Formula & System & Theory & Remark & min. d(Co–Co), intracluster [Å] & Shortest bond length to surface H [Å] & Cluster charge by Bader (QTAIM) partitioning [e] & sum of the Hirshfeld spin moments of the cluster atoms [μB] & Adhesion energy relative to the free cluster frozen in its supported geometry (positive = bound) [eV] \\
\hline
Co_3/SiO₂(101) (α-cristobalite, 2.4 OSiMe3 nm⁻², 2.4 OH nm⁻²) & energetically best mounded or standing shape & r²SCAN+rVV10 & may include a change of the surface itself; an atom lies within the surface & 2.19 & 1.76 & 0.32 & 5.1 & 1.72 \\